First-principles data

compound	space group	system	functional	result
Co-Ni-Rh-Al compound CoNiRhAl	I-4m2	-	DFT (PBEsol)	total magnetic moment per atom 0.5 μ_B/atom
SnGeSi<sub>10</sub>	Cm	-1% biaxial strain in the (100) plane	AM05	hole eff. mass (directional harmonic avg.) 0.202 mₑ; strain energy per atom 2.711 meV per atom; mean biaxial stress (tension positive) -2.019 GPa
VWC	Pmn21	-	DFT (PBE)	length of lattice vector a 2.959 Å; lattice parameter b 5.166 Å; cell parameter along the c axis 4.619 Å; mass per unit volume 11.61 g/cm^3; avg. NN distance r<sub>NN</sub> 2.047 Å; shortest V–neighbor distance in the first coordination shell 2.015 Å
Ru<sub>3</sub>SiGe<sub>4</sub>	P3m1	-2.25% biaxial strain in the (0001) plane	PET-OMat-S (machine-learned potential)	cell volume per atom 18 Å³/atom